DFT results

According to r²SCAN, Hf₂Te (C2/m) has a formation energy of -0.56 eV atom⁻¹.